Task: estimate the ωB97M-V//ωB97X-D3(BJ) result for gaseous Fe(CO)3(py) (name: tricarbonyl(pyridine)iron) (remark: spin-contaminated).
Answer: change in the anion's energy on relaxing from the neutral's geometry -0.22 eV